DFT results

alpha-aluminium oxide, pair made of a F dopant on an O site and a Zn dopant on an Al site (F_O–Zn_Al), charge -1, spin 1/2, about C1 symmetry, nucleus: Al with 5 O at 1.81 to 2.02 Å and 1 F at 2.10 Å, 2.84 Å from the atom with the most spin
functional: DFT-HSE06
remark: this charge is never the stable one; the isotropic part lacks core polarization
principal ²⁷Al hyperfine coupling of smallest magnitude: 52.0 MHz
intermediate-magnitude principal value of the ²⁷Al hyperfine tensor: 52.2 MHz
largest-magnitude principal value of the ²⁷Al hyperfine tensor: 63.9 MHz

wurtzite AlN (space group P63mc), Hf on Al's site next to Ti on Al's site, charge -1, spin 3/2, about C1 symmetry, nucleus: Al with 4 N at 1.82 to 1.91 Å, 3.18 Å from the atom with the most spin
functional: DFT-HSE06
remark: the ground state is unsure; the isotropic part lacks core polarization
principal ²⁷Al hyperfine coupling of smallest magnitude: 11.3 MHz
intermediate-magnitude principal value of the ²⁷Al hyperfine tensor: 11.7 MHz
largest-magnitude principal value of the ²⁷Al hyperfine tensor: 13.7 MHz